First-principles data

Li2TlAsS4 (I-42m), +1.5% biaxial strain in the (100) plane, other dimensions held
functional: r²SCAN
calculated energy gap: 1.7 eV

Bi4SrO6Br2 (I4/mmm)
functional: r2SCAN+D3(BJ)
mean atomic volume: 19 A^3/atom